| formula | case | method | remark | initial-state O 1s binding-energy shift (relative to its element's mean in the defect-free film) [eV] | initial-state O 1s binding-energy shift (relative to the same atom without the defect) [eV] |
|---|---|---|---|---|---|
| low-density non-crystalline InGaZnO$_4$ (mass density 5.24 g/cm³) | O atom (bonded to 1 In, 1 Ga and 1 Zn; to 1 In, 1 Ga and 2 Zn without the defect; 3.34 Å from the defect) at interstitial H (charge +1; as a hydroxyl; nearest metals In at 2.6 Å, Zn at 2.6 Å, Ga at 2.7 Å, In at 2.8 Å and Zn at 2.8 Å) | r2SCAN | not checked against measurements; a learned potential made the glass; without the cell's charged background, about 0.2 eV higher per unit of positive charge; with the core hole its sign may differ | -0.42 | 0.03 |